First-principles data

* EuDyCuS₃ in Pnma, orthorhombic: r2SCAN meta-GGA bulk modulus B 61 GPa